Computed values

Task: estimate the r2SCAN+rVV10 result for TlMg₃In₅Te₁₂ [C2, #5].
Answer: density ρ 5.34 g/cm^3, energy above the convex hull of competing phases 32 meV atom⁻¹ and E_coh 3.00 eV per atom

Task: estimate the DFT-HSE06 result for zinc silicon diphosphide [Pna2₁, #33].
Answer: calculated smallest direct band-gap energy Eg,dir 2.24 eV, density ρ 3.37 g/cm^3 and energy above the convex hull of competing phases 6 meV atom⁻¹
In experiments on ZnSiP2 (I-42d), the smallest direct gap is 3.03 eV (80 K, thermoreflection) and the density is 3.39 g/cm³ (X-ray).